DFT results

C15H11N3O6 in P-1, #2 was studied in r2SCAN+SOC, where its spin splitting of the valence band equals 0.00 meV, its spin-splitting coefficient αVB equals 0.00 eV Å, its spin splitting ΔCB equals 0.00 meV and its k-linear conduction-band spin-splitting coefficient equals 0.00 eV Å.

NiCo2Se4 in Fd-3m, #227 was studied in DFT (r2SCAN), where its ΔHf equals -0.36 eV per atom.

Within DFT (r2SCAN), Ca2Pt6ZnB in R-3m, #166 is found to have a Fermi-level density of states g(EF) in the presence of SOC of 0.35 per eV per atom and a cohesive energy per atom with spin-orbit coupling (SOC) of 4.99 eV per atom.

Within DFT (r2SCAN), Sc3PdAl3Sn2 in P-62m, #189 is found to have a V/N of 19.6 Å^3/atom.

Within DFT (r2SCAN), PtInF6 in P-1, #2 is found to have a C45 of 1.9 GPa, a C46 of -0.9 GPa and a C56 of 16.5 GPa.

Ba2Pd6ZnP in R-3m was studied in DFT (r2SCAN), where its real part ε1 of the complex permittivity for 633 nm light equals 1.9 and its Im(ε) at 633 nm equals 19.

La2Rh3Ir2B4 in Fmmm was studied in DFT (r2SCAN), where its V/N equals 14.4 Å^3/atom.

C4H4N4O2 in P21/c was studied in r2SCAN+rVV10, where its V/N equals 9.8 Å^3/atom.

ReSi2O3(PO4)3 in P-1, #2 was studied in hybrid DFT (HSE06), where its calculated minimum vertical gap between the valence and conduction bands equals 3.77 eV, its bandgap calculated with spin–orbit coupling (SOC) equals 3.67 eV and its calculated smallest direct gap including spin–orbit coupling (SOC) equals 3.69 eV.

Ca2ZrRuO6 in P21/c was studied in DFT (r2SCAN), where its magnetization equals 0.19 T and its spin polarization ratio at the Fermi level equals -100 %.

Sr2La2CoFeO8 in Pm, #6 was studied in r2SCAN+U, where its net spin moment equals 0.00 μ_B/atom.

Th7Rh3 in P63mc, #186 was studied in DFT (r2SCAN), where its shear modulus G equals 26.3 GPa, its Young's modulus equals 71.0 GPa, its Poisson ratio equals 0.35, its mass density equals 11.8 g cm⁻³, its inverse volume compressibility equals 77.9 GPa and its universal anisotropy factor AU equals 0.04. When Th7Rh3 (P63mc) is measured, the density is 11.5 g/cm³ (D10_2, pycnometry).

Within DFT (r2SCAN), HfTiSbAs in P63mc, #186 is found to have an incompressibility of 115 GPa.

Ca2RhSi2 in C2/m, #12 was studied in DFT (r2SCAN), where its ε″ (interband, 3 eV) equals 10 and its ε″ (interband, 5 eV) equals 6.1.

Within DFT (r2SCAN), SrCa2MgAu4 in R-3m is found to have a ΔHf of -0.72 eV per atom.

Within r2SCAN+rVV10, InSnCl3 in R-3 is found to have an energy offset between the first and second valence bands of 0.62 eV.